Calculated properties

| Crystal | Space group | Functional | Result |
|---|---|---|---|
| orthorhombic La4Ir(001) surface | No. 57 | DFT (PBEsol) | E_surf 0.72 J/m2 |
| rhombohedral NaAu31S16(0001) surface | No. 166 | r2SCAN meta-GGA | E_surf 0.50 J/m2 |
| t-BaSnF4 | - | DD-RSH-CAM | theoretical band gap energy E_g from DD-RSH-CAM 5.99 eV |
| tetragonal AuIn7Te4Se16 | No. 82 | r2SCAN+rVV10 | density 5.83 g/cc; formation energy with respect to competing phases 61 meV/atom; energy of cohesion 3.08 eV per atom |
| hexagonal SmPt2Cu3(30-31) surface | No. 191 | r2SCAN meta-GGA | work function φ 3.98 eV |
| tetragonal ScIrAl5(001) surface | No. 123 | the study of adsorption in HSE06 (starting from r2SCAN's structures) | adsorption energy E_ads of Cl at the HSE06 level -2.35 eV |
| trigonal ZrSn2O6 | No. 162 | HSE06 hybrid DFT | theoretical direct band gap 5.00 eV; bandgap calculated with spin–orbit coupling (SOC) 5.00 eV |
| orthorhombic Sr2LaGaO5 | No. 33 | r2SCAN meta-GGA | compression modulus 78 GPa |